DFT results

* ordered In0.25Al0.75P (space group P-43m), sodium substituting for indium (Na_In), an ordered alloy: DFT (r2SCAN) (remark: the spin is unsure) Na site-projected magnetic moment inside the PAW augmentation sphere, defect charge -1 0.01 μB